CuIr2O6 (P42/mnm) | DFT-r2SCAN | Ir–O nearest-neighbor distance 1.92 Å | Cu–O nearest-neighbor distance 1.96 Å
BaGdCo2O5 (P4/mmm) | DFT-r2SCAN | Co–O nearest-neighbor distance 1.89 Å | Gd–O nearest-neighbor distance 2.42 Å | Ba–O nearest-neighbor distance 2.76 Å
distrontium nitride (R-3m) | r2SCAN+rVV10 | Sr–N nearest-neighbor distance 2.59 Å
β-indium sulphide | DFT-r2SCAN | In–S nearest-neighbor distance 2.48 Å
BaSr2O3 (Immm) | DFT-r2SCAN | Sr–O nearest-neighbor distance 2.54 Å | Ba–O nearest-neighbor distance 2.65 Å
BaSn2As2 (R-3m) | r2SCAN+rVV10 | Sn–As nearest-neighbor distance 2.81 Å | Ba–As nearest-neighbor distance 3.27 Å
alpha-zirconium tungstate | DFT-r2SCAN | W–O nearest-neighbor distance 1.71 Å | Zr–O nearest-neighbor distance 2.05 Å
ordered Hg0.25Cd0.75Te (I-42m) | r2SCAN+rVV10 | Cd–Te nearest-neighbor distance 2.82 Å | Hg–Te nearest-neighbor distance 2.83 Å
yttrium(III) nitrate (P21/c) | r2SCAN+rVV10 | N–O nearest-neighbor distance 1.22 Å | Y–O nearest-neighbor distance 2.32 Å
tetragonal dizinc titanate | DFT-r2SCAN | Ti–O nearest-neighbor distance 1.91 Å | Zn–O nearest-neighbor distance 1.97 Å
PaSiBr (R-3m) | r2SCAN+rVV10 | shortest Si–Si bond length 2.32 Å | Pa–Si nearest-neighbor distance 2.93 Å | Pa–Br nearest-neighbor distance 3.06 Å
AgZn2AlTe4 (I-42m) | r2SCAN+rVV10 | Al–Te nearest-neighbor distance 2.62 Å | Zn–Te nearest-neighbor distance 2.65 Å | Ag–Te nearest-neighbor distance 2.76 Å
Gd2Mo4O15 (P-1) | DFT-r2SCAN | Mo–O nearest-neighbor distance 1.72 Å | Gd–O nearest-neighbor distance 2.29 Å
Be2SnGeAs4 (I-4) | DFT-r2SCAN | Be–As nearest-neighbor distance 2.26 Å | Ge–As nearest-neighbor distance 2.45 Å | Sn–As nearest-neighbor distance 2.59 Å
ordered In0.5Ga1.5O3 (Cm) | DFT-r2SCAN | Ga–O nearest-neighbor distance 1.78 Å | In–O nearest-neighbor distance 2.12 Å
Mg2NiO3 (C2/m) | r2SCAN+U | Mg–O nearest-neighbor distance 2.09 Å | Ni–O nearest-neighbor distance 2.11 Å
Sr2Pd3CuSn4 (P-4m2) | DFT-r2SCAN | Cu–Sn nearest-neighbor distance 2.65 Å | Pd–Sn nearest-neighbor distance 2.65 Å | Sr–Pd nearest-neighbor distance 3.50 Å
nickel gallium oxide (Imma) | r2SCAN+U | Ga–O nearest-neighbor distance 1.86 Å | Ni–O nearest-neighbor distance 2.04 Å
lanthanum(III) molybdate (P-421m) | DFT-r2SCAN | Mo–O nearest-neighbor distance 1.75 Å | La–O nearest-neighbor distance 2.38 Å
CoSb2O6 (P42/mnm) | r2SCAN+U | Sb–O nearest-neighbor distance 1.98 Å | Co–O nearest-neighbor distance 2.05 Å
MgTiN2 (R-3m) | DFT-r2SCAN | Ti–N nearest-neighbor distance 2.08 Å | Mg–N nearest-neighbor distance 2.20 Å
Ga2Sn3Cl8 (C2/m) | r2SCAN+rVV10 | Sn–Cl nearest-neighbor distance 2.62 Å | Ga–Cl nearest-neighbor distance 2.64 Å
CaCuO2 (P4/mmm) | DFT-r2SCAN | Cu–O nearest-neighbor distance 1.92 Å | Ca–O nearest-neighbor distance 2.49 Å
Nd2BiN (P4/nmm) | r2SCAN+rVV10 | Nd–N nearest-neighbor distance 2.28 Å | Nd–Bi nearest-neighbor distance 3.33 Å